GaCl2(H2O)-SbH2 (GaSb cluster model) + H2O at TS1 of aqueous Ga-Sb bond cleavage (3 further explicit waters, in pure water, hydrolysis; at this point: H transfer) was studied in B3LYP-D4/C-PCM, where its Ga-Sb distance (bond to the leaving group) equals 2.623 Å and its magnitude of the imaginary frequency equals 642 cm-1.

Within B3LYP-D4/C-PCM, the second transition state in the aqueous cleavage of the Ga-Sb bond of GaCl2(H2O)-SbH2 (a cluster model of GaSb) by acid hydrolysis with H3O⁺ (3 further explicit waters, etchant at 1 mol/L, hydrolysis; at this point: Ga-Sb breaks) is found to have a Ga-Sb distance (bond to the leaving group) of 2.838 Å and a magnitude of the imaginary frequency of 48 cm-1.

Within B3LYP-D4/C-PCM, the third transition state in the aqueous oxidation of the Ga-Sb bond of GaCl2(H2O)-SbH2 (a cluster model of GaSb) by Br2 (3 further explicit waters, etchant at 1 mol/L, multistep oxidation; at this point: Ga-Sb breaks) is found to have a Ga-Sb distance (bond to the leaving group) of 3.097 Å and a magnitude of the imaginary frequency of 75 cm-1.